Computed values

amorphous silicon aluminum oxide (Si0.83Al0.17O1.915) by r2SCAN (remark: a learned potential made the glass) -> E_form -2.934 eV/atom